Calculated properties

Na2BeF4 (sodium fluoroberyllate) in P21/c by r2SCAN → rigidity modulus 19 GPa, modulus of elasticity 50 GPa
La3SnI3 in I4132 by r²SCAN+rVV10 → total magnetic moment per atom 0.00 μB per atom